Within r²SCAN, Vac_O[0] in nickel oxide Ni₅O₆ (No. 12) is found to have a total magnetic moment change ΔM upon vacancy formation of 0.00 μ_B.
Within the study of doping limits (r2SCAN, against HSE06's band edges), Bi₂Si₃O₉ (No. 176) is found to have an n-type doping limit below the conduction band minimum of 0.99 eV and a p-type pinning energy relative to the VBM of 0.77 eV.